Computed values

1. wurtzite aluminium nitride, (Ge_Al–Nᵢ) defect complex, in the q = 0 charge state: r2SCAN meta-GGA (remark: such values missed their lab check) defect-induced change in the 1s binding energy of one nitrogen atom 0.9 Å from the center of the defect (initial-state model, relative to the perfect crystal) 0.88 eV, defect-induced change in the 1s binding energy of one nitrogen atom 2.0 Å from the center of the defect (initial-state model, relative to the perfect crystal) 0.41 eV, defect-induced change in the 1s binding energy of one nitrogen atom 2.1 Å from the center of the defect (initial-state model, relative to the perfect crystal) 0.21 eV, initial-state N 1s core-level binding-energy shift relative to the perfect crystal, averaged over 2 atoms 2.3 Å from the defect center 0.97 eV, initial-state N 1s core-level binding-energy shift relative to the perfect crystal, averaged over 2 atoms 3.2 Å from the defect center -0.38 eV, initial-state N 1s core-level binding-energy shift relative to the perfect crystal, averaged over 2 atoms 4.4 Å from the defect center -0.35 eV
2. H_i at the Σ5 (210)[001] STGB of CsCl-type RuAl, 1.19 nm² per solute atom: RPBE (remark: not checked against measurements) lowest segregation energy relative to an interstitial site in bulk RuAl (negative = favored) -0.40 eV
3. Si-N bond-breaking reaction in wet etching of silicon nitride by aqueous F⁻ (cluster model Si(NH₂)₃-NHSi(NH₂)₃), explicit solvation by 3 further H2O, 1 mol dm⁻³ etchant, by an associative mechanism: PBE0-D3(BJ)/SMD//B3LYP-D4 (remark: this method missed its lab check; the change with temperature is unreliable; ωB97M-V's Si-N barriers are far below those from measured etch rates) log10 of the Eyring rate constant per bond (s⁻¹) at 80 °C and 1 M etchant 0.4
4. OH-terminated α-cristobalite SiO₂(101) (single silanols, 4.9 OH/nm²), reaction O-H* + SiMe3(NMe2) → O-SiMe3* + HNMe2 (SiMe3(NMe2) = (dimethylamino)trimethylsilane), slab cell with a surface area of 1.63 nm²: r2SCAN+rVV10 (remark: this method missed its lab check on barriers) reaction barrier from the adsorbed state 0.56 eV, saddle-point energy relative to the isolated reactants -0.46 eV
5. reaction CH2NH* → CHNH* + H* on MnP-type RhSi(011): non-spin-polarized r2SCAN+rVV10//rev-vdW-DF2 (remark: the same calculation in rev-vdW-DF2 missed its lab check; these minima needn't be the lowest) forward barrier height from the neighbouring reactant-side minimum to the transition state 0.686 eV, reverse barrier height measured from the first local minimum past the saddle point 0.784 eV
6. three-coordinated Si bonded to one Ge, one O and one Si near the interface of HfO₂/SiO₂ on Si₀.₅Ge₀.₅(001) biaxially strained to Si, 0.7 Å into the Si0.5Ge0.5 from interface 1, the upper (001) face of Si0.5Ge0.5 against SiO2, total charge 0, reaction: Si• + H2O → Si-OH + H: RPBE (remark: one path at one site in one model; the released atom ends up bonded, not free; not checked against measurements) Ea (forward) 1.77 eV
7. gaseous ScBr3, name: scandium tribromide: ωB97X-D3(BJ) harmonic frequency ω_1 (of 6 modes, lowest first) 59 cm-1, harmonic frequency ω_2 (of 6 modes, lowest first) 60 cm-1, harmonic frequency ω_3 (of 6 modes, lowest first) 62 cm-1, harmonic frequency ω_4 (of 6 modes, lowest first) 224 cm-1, harmonic frequency ω_5 (of 6 modes, lowest first) 404 cm-1, harmonic frequency ω_6 (of 6 modes, lowest first) 404 cm-1
8. hexagonal Zr₅Al₄ (P6₃/mcm), r2SCAN-relaxed structure: LAK + Boltzmann transport with a constant mean free path (remark: not checked against measurements) orbital contribution to the transverse MR ratio (3-axis avg., B·λ = 100 T·nm) 3.4 %, orbital contribution to the transverse MR ratio (3-axis avg., B·λ = 1000 T·nm) 55 %, longitudinal orbital MR (three-axis average, field × mean free path = 100 T nm) 1.5 %, longitudinal orbital MR (three-axis average, field × mean free path = 1000 T nm) 21 %
9. zinc-blende gallium(III) antimonide (F4̄3m), Nᵢ defect: DD-RSH-CAM (remark: an unsure finite-size correction; a lower state may be missing; spin-orbit coupling matters here, and is left out; this method missed its lab check) (-/0) level relative to the valence band maximum 0.35 eV, (-/0) level's depth below the conduction band minimum 0.66 eV
10. interstitial H near the interface of SiO2 on Si0.75Ge0.25(001) strained to Si, 0.9 Å into the Si0.75Ge0.25 from interface 2, bonded to 2 Si at charge +1, bonded to 1 Si at charge -1: TASK (remark: one site in one model; the same calculation in HSE06 missed its lab check) effective correlation energy U_eff at charge state 0 -0.28 eV
11. nickel (111) surface, bare before adsorption, with 4.8 × 10¹⁴ H atoms/cm² adsorbed, removal of one surface atom as Ni(g), A = 0.62 nm² per surface cell: r2SCAN+rVV10 (remark: not checked against measurements; an upper bound; its electronic state is in doubt) ΔE_rem (minimum over sites found, any ligands supplied by the surface) 6.04 eV
12. rhombohedral calcium disilicide (R3̄m), V_CaV_Si: DFT (PBEsol) (remark: the same calculation in r2SCAN missed its lab check on diffusion in compounds) E_f,eff (300 °C, stoichiometric composition) 2.27 eV
13. Langmuir–Hinshelwood step RhCl₃* + BH₂* → RhCl₂* + BH₂Cl* on Rh(111): rev-vdW-DF2 (remark: this method puts whole depositions too far uphill) reaction energy for separately adsorbed reactants and products 0.06 eV
14. SiMe3(OEt) adsorbed on bare β-Mo2N(001), coverage 0.69 per nm², intact: rev-vdW-DF2 (remark: the surface is metastable, as it has a lower form) shortest bond length between an O atom of the adsorbate and an Mo atom of the surface 2.35 angstrom
15. δ-yttrium(II) hydride: r2SCAN + Boltzmann transport with electron-phonon scattering (remark: this method missed its lab check on Hall coefficients for a constant mean free path) ordinary RH at 295 K (low-field limit, negative if electron-like) 0.132 ×10⁻¹⁰ m³/C, phonon-limited μH(295 K) 0.83 cm2/V·s
16. HF adsorbed on Si-terminated hexagonal MoSi2(10-11): optB88-vdW//rev-vdW-DF2 (remark: the same calculation in rev-vdW-DF2 missed its lab check on binding energies) free energy of adsorption with harmonic vibrational contributions at 200 °C and 10 Pa 0.67 eV, free energy of adsorption with harmonic vibrational contributions at 300 °C and 10 Pa 0.85 eV, free energy of adsorption with harmonic vibrational contributions at 400 °C and 10 Pa 1.03 eV
17. adsorbate-free Mo(110), surface Mo atom (bonded to 10 Mo, and to 3 C of the adsorbate; 0.1 Å above the adsorbate-free surface's top heavy atom) beside intact adsorbed pyridine, surface coverage 0.89 nm⁻²: PBEsol ΔSCF on r2SCAN+rVV10 geometries (remark: its lab check passed, but had no case like this) EB(Mo 3d5/2) (EF = 0, calibrated to one experimental line) 227.76 eV, EB(Mo 3d5/2) − EB(substrate Mo 3d5/2) -0.13 eV
18. isolated Mo atom on free-standing monolayer h-BN with a tetravacancy (one N and its 3 neighbours removed) whose 6 rim sites are occupied by O: HSE06+rVV10 on r2SCAN+rVV10 geometries (remark: the same calculation in r2SCAN+rVV10 missed its lab check) adsorption energy at the most stable site, relative to the isolated atom (positive = bound) 0.33 eV, energy at the global minimum site vs. adatom on the pristine sheet -0.10 eV
19. originally adsorbate-free NiSi(010) (space group setting Pnma, shortest cell edge b) after an uptake of 10.6 Br atoms/nm², A = 1.13 nm² per surface cell: rev-vdW-DF2//r2SCAN+rVV10 (remark: a rebuilt layer, which a real surface needn't reach; the starting surface has a lower form) electronic work function 5.11 eV, change in work function from the unmodified surface 0.24 eV
20. gas-phase reaction In(nBu)Cl2 → InHCl2 + C4H8, C4H8: 1-butene: PBE0-D3(BJ) (remark: not checked against measurements) one-step enthalpy of the transition state relative to the reactants at 298 K 185.3 kJ/mol, activation entropy ΔS‡ at T = 298 K and p = 1 bar for a single step -14 J/(mol K)
21. Al_ad on Cu(111): RPBE//rev-vdW-DF2 (remark: the same calculation in rev-vdW-DF2 missed its lab check) ΔE_form vs. Al(s) 0.49 eV
22. two-atom system of uncharged Ar and Re in free space, state: lowest found, energy reference: free atoms: scalar-relativistic MP2 (remark: not checked against measurements; lacks spin-orbit coupling, which matters here) interatomic potential energy U(r) at r = 1 Å 140.6 eV, interatomic potential energy U(r) at r = 1.1 Å 90.67 eV, interatomic potential energy U(r) at r = 1.2 Å 59.67 eV, interatomic potential energy U(r) at r = 1.3 Å 40.06 eV, interatomic potential energy U(r) at r = 1.4 Å 26.95 eV, interatomic potential energy U(r) at r = 1.5 Å 18.33 eV
23. HfAl (Cmcm): PBEsol + defect scattering theory (remark: not checked against measurements) Δρ0 per at.% excess Hf, Hf_Al antisite-compensated, dilute limit 34.5 μΩ cm, Δρ0 per at.% excess Al, Al_Hf antisite-compensated, dilute limit 31.7 μΩ cm
24. ZnS (F-43m), extrinsic stacking fault on (111): r2SCAN meta-GGA (remark: not checked against measurements) planar fault energy 11.8 mJ/m², unrelaxed fault energy 12.2 mJ/m²